DFT results

compound, space group, case, functional, remark, result
rhombohedral Ca2Pd3Ga, R-3m, "neutral gallium-on-palladium antisite defect, 24-atom cell", r²SCAN, -, average nearest-neighbor outward relaxation at the defect site 0.006 angstrom; maximum change in position of a host atom 0.115 angstrom
Sn2Zr3Se8, C2/m, "(110) surface, 20.0 Å film", HISS, -, computed minimum direct band gap 1.548 eV
orthorhombic RbTlTaSBr5, Imm2, -, PBEsol, -, computed band-gap energy 1.50 eV
orthorhombic Ag2SnTe3(100) slab, Cmc2_1, 13.5 Å film, PBEsol, -, computed minimum direct band gap 0.438 eV
ZrRhZnIn, F-43m, -, PBEsol, -, average DOS within approximately ±0.4 eV of the Fermi level 0.424 states/eV per atom
BaCaAs2, P-6m2, "(11-20) surface, 14.2 Å film", TASK, -, electron affinity 1.95 eV
rhombohedral Ga4Al3Sb7, R3, "gallium-site zinc (site 2 of 2), 1 in 8", SOGGA, -, substitution energy 0.55 eV
trigonal NiSiP2, P3m1, -, HSE06, doubtful: it includes the strain energy of another functional's geometry, E_f -0.25 eV/atom
trigonal Zn3Si2GeC3S3, P31m, -, PET-OMat-S (machine-learned potential), -, vt (polycrystal) 4.122 km/s; Debye temperature ΘD from the average sound velocity 555.9 K
tetragonal ordered Cd0.2Hg0.8S0.8Te0.2, I-4m2, -, r2SCAN+D3(BJ)-ATM, -, computed band-gap energy 0.00 eV
monoclinic CsAsH(010) slab, C2/m, 8.5 Å film, HSE06, -, E_vac − E_VBM 2.83 eV
hexagonal TaWGe(10-10) slab, P-62m, 18.3 Å film, PBEsol, -, average DOS within approximately ±0.2 eV of the Fermi level 0.483 states/eV per atom
hexagonal Y3NiAl3Ge2(10-10) slab, P-62m, 6.0 Å film, HSE06, -, computed band-gap energy 0.00 eV
tetragonal Ba2As(100) slab, I4/mmm, 4.9 Å film, PET-OMAD-S (machine-learned potential), -, surface energy σ 0.09 J/m^2
Zr2N2O, I4/mmm, -, LDA, doubtful: it includes the strain energy of another functional's geometry, E_f -2.47 eV/atom
Ta4Mo3, C2/m, "(001) surface, 14.1 Å film", r²SCAN, -, mean nearest-neighbour distance 2.696 angstrom; distance between the top and bottom atomic planes of the slab 12.88 angstrom; minimum distance between any two atoms 2.602 angstrom
rhombohedral Ba2MgB2O6, R-3m, "oxygen-site chlorine, 1 in 24", r2SCAN+D3(BJ), -, net magnetic moment of the simulation cell (spin only) 1 μ_B; maximum atom-resolved spin moment 0.151 μ_B
Ca4Zn3Sn, R-3m, -, PBEsol, -, atomic volume 24.5 Å3/atom
orthorhombic Mg5Sn2(110) slab, Ibam, 13.1 Å film, r²SCAN, -, surface energy σ 0.50 J/m^2
MgMoN2, P63/mmc, -, HISS, -, computed largest energy gap near the Fermi level 1.331 eV; computed occupied-unoccupied gap 1.331 eV
tetragonal ordered MgS0.8Se0.2, I4/mmm, -, HISS, -, computed band-gap energy 4.09 eV
tetragonal BaRh2Zn2, I4/mmm, "barium-site strontium, 1 in 5", r²SCAN, -, lattice constant a 4.504 angstrom; lattice parameter c 9.945 angstrom; mean dopant-site bond length (CN = 18) 3.385 angstrom; volumetric strain based on volume per atom -1.408 %
orthorhombic ordered In0.5Al0.5N(010) slab, Pna2_1, 16.6 Å film, MVS, -, E_vac − E_VBM 5.77 eV
monoclinic CsNaMgO2(110) slab, C2/c, 10.0 Å film, r2SCAN+rVV10, -, E_vac − E_VBM 2.45 eV